Computed values

## bare TiN(100), dicarbonyl(methylcyclopentadienyl)(nitrosyl)molybdenum adsorbed on a full inhibitor layer of acetic acid (bound by AcOH → C2H3O2* + ½ H2; 5.6 per nm²), 1.78 nm² cell, gas at 10 Pa
transition-state theory on r2SCAN+rVV10 results
remark: not checked against measurements; with estimated vibrations
log10 θ_mol,eq (fractional, non-reactive) at 250 °C: -9.9

## amorphous HfO2 with 6.7 OH/nm², (cyclopentadienyl)tris(dimethylamido)hafnium adsorbed on a full inhibitor layer of pivalic acid (bound by tBuCOOH + OH* → C5H9O2* + H2O; 3.3 per nm²), 1.19 nm² cell, gas at 10 Pa
transition-state theory on HSE06-D3(BJ)//r2SCAN+rVV10 results
remark: not checked against measurements; one patch of a glass that a learned potential made; with estimated vibrations
log10 θ_mol,eq (fractional, non-reactive) at 250 °C: -9.5

## clean W(110) surface, MoOCl4 adsorbed on a full inhibitor layer of 3-hexyne (bound by hexyne → C6H9* + ½ H2; 3.4 per nm²), 1.48 nm² cell, gas at 10 Pa
transition-state theory on r2SCAN+rVV10 results
remark: not checked against measurements; each molecule is taken to wait as the bound ion; the adsorbed precursor is ionized, so this holds only at about one per cell; with estimated vibrations
log10 θ_mol,eq (fractional, non-reactive) at 400 °C: -0.6

## amorphous SiO2 with 4.1 OH/nm², RuO4 adsorbed on a full inhibitor layer of CF3COOH (bound by CF3COOH + OH* → C2O2F3* + H2O; 3.4 per nm²), less one molecule per cell,, 1.45 nm² cell, gas at 10 Pa
transition-state theory on r2SCAN+rVV10 results
remark: not checked against measurements; one patch of a glass that a learned potential made; the slab has a lower form; with estimated vibrations
log10 θ_mol,eq (fractional, non-reactive) at 250 °C: -7.1